Computed values

trigonal Hf₆InGaN (P3m1, #156)
functional: r²SCAN+SOC
density of states within about 0.2 eV of the Fermi level: 0.829 states/eV per atom

AgCu2PO4 (I-42m)
functional: PBEsol
density of states within about 0.2 eV of the Fermi level: 0.799 states/eV per atom

V3WCo2Ge3 (Amm2)
functional: PBEsol
density of states within about 0.2 eV of the Fermi level: 0.903 states/eV per atom

Mn2AlIn (P4/mmm)
functional: HSE06
density of states within about 0.2 eV of the Fermi level: 0.341 states/eV per atom
spin polarisation near the Fermi level: -10.39 %
largest spin moment on one atom: 4.355 μB

rhombohedral SrBi₂NbO₆ (R3, #146)
functional: AM05
density of states within about 0.2 eV of the Fermi level: 0.259 states/eV per atom

Ca2Al3Ga5 (Amm2), +2% biaxial strain in the (010) plane
functional: LDA
density of states within about 0.2 eV of the Fermi level: 0.234 states/eV per atom

orthorhombic HfScLiCuSn₄ (Pmm2, #25)
functional: rSCAN
density of states within about 0.2 eV of the Fermi level: 0.457 states/eV per atom

Co3Ni5 (P4/mmm)
functional: r2SCAN
density of states within about 0.2 eV of the Fermi level: 0.789 states/eV per atom
spin polarisation near the Fermi level: -63.05 %
largest spin moment on one atom: 1.972 μB
orbital moment of the most magnetic element: 0.063 μB

cubic TaCoCu₄ (F-43m, #216)
functional: PBEsol
density of states within about 0.2 eV of the Fermi level: 0.413 states/eV per atom

trigonal Pt₂Al₃ (P-3m1, #164), uniaxial [0001] strain of +2.4%, laterally clamped
functional: WC
density of states within about 0.2 eV of the Fermi level: 0.173 states/eV per atom

MoRu6Co (Cmm2), -0.8% uniaxial strain along [010]
functional: PBEsol
density of states within about 0.2 eV of the Fermi level: 0.936 states/eV per atom
energy relative to the unstrained cell: 1.477 meV/atom
uniaxial stress, positive in tension: -4.357 GPa

orthorhombic GaB₃P₂Sb₂ (Amm2, #38)
functional: HSE06
density of states within about 0.2 eV of the Fermi level: 0.073 states/eV per atom

tetragonal YPt₃Ge (P4mm, #99)
functional: rev-vdW-DF2
density of states within about 0.2 eV of the Fermi level: 0.392 states/eV per atom
shear modulus (Hill average): 48.09 GPa
Young's modulus (Hill average): 128.1 GPa
elastic constant C11: 198.4 GPa
elastic constant C12: 101.4 GPa
elastic constant C13: 85.40 GPa

cubic W (Fm-3m, #225)
functional: PBEsol
density of states within about 0.2 eV of the Fermi level: 1.273 states/eV per atom
mean Fermi velocity: 4.819 10⁵ m/s

orthorhombic Ge₇C (Pmm2, #25), +3% (010) biaxial strain, out-of-plane dimension fixed
functional: GFN1-xTB (tight binding)
density of states within about 0.2 eV of the Fermi level: 0.065 states/eV per atom
energy relative to the unstrained cell: 18.45 meV/atom
mean in-plane stress, positive in tension: 4.344 GPa

tetragonal Ni₅GaSe₂ (I4/mmm, #139)
functional: r2SCAN
density of states within about 0.2 eV of the Fermi level: 0.513 states/eV per atom